| Formula | Space group | Theory | Bulk modulus [GPa] |
|---|---|---|---|
| VMnB | P6̄2m | DFT (PBE) | 284 |